Calculated properties

We ran r2SCAN on yttrium silver oxide (YAgO₂) (space group P6₃/mmc, hexagonal) (at 600 K) and found that its median mean free path of heat-carrying phonons is 27 nm, its median vg of heat-carrying phonons is 3.2 km s⁻¹ and its median phonon scattering time for heat-carrying modes is 8.2 ps.